[mBEEF] h-TiAl2, Ag_Ti, 5.56% Ag: DOS within ~0.4 eV of EF = 0.443 states/eV per atom
[HSE06+D3(BJ)] rhombohedral ordered Hf0.25Zr0.75Se2 (space group R-3m, #166), neutral Li_i, 24-atom cell: calculated widest band gap in the vicinity of the Fermi level = 0.829 eV, calculated energy separation between the highest filled and lowest empty states = 0.000 eV
[LDA] monoclinic InB4Sb5 (space group Cm, #8), neutral In_Sb (next to 3 B), 30-atom cell: DOS within ~0.4 eV of EF = 0.151 states/eV per atom
[PBEsol] MoRuGe (space group P-6m2), (11-20) surface, 8.4 Å film: work function φ = 4.8 eV
[optB88-vdW] PtSTe (space group Pm): DOS within ~0.4 eV of EF = 0.347 states/eV per atom
[HSE06+D3(BJ)] tetragonal Nb5Se2 (space group I4/mmm, #139), 2D form, 2 layers: DOS within ~0.2 eV of EF = 0.558 states/eV per atom
[OFR2] orthorhombic Ca2Ir5B4 (space group Fmmm, #69), neutral V_Ir (site 1 of 3), 44-atom cell: DOS within ~0.4 eV of EF = 0.219 states/eV per atom
[SCAN] rhombohedral NaAcPo2 (space group R-3m, #166), (11-20)-oriented surface, 9.6 Å film: E_vac − E_CBM = 2.8 eV